Simulation summary

Crystal & Case & Functional & Remark & log10 of the site-normalized backward rate constant in s⁻¹ at unit coverages, 300 °C \\
\hline
reaction Ru(cymene)(tmm)* → Ru(cyclo[C(C(CH3)2)CHCHC(CH3)CHCH])(tmm)* + H* on Ru(0001) & cymene: p-cymene, tmm: trimethylenemethane & harmonic transition-state theory on RPBE//rev-vdW-DF2 & an adsorbate's ring lies on the surface, and has nearly left its metal & -10.1 \\
reaction Ir(C2H4)2(acac)* → Ir(CH3C(O)CHC(CH2)O)(C2H4)2* + H* on Ir(100) & acac: acetylacetonate & harmonic transition-state theory on RPBE//rev-vdW-DF2 & a bond is so stretched that an adsorbate may be little more than its pieces; it probably has a faster way to split & -2.6 \\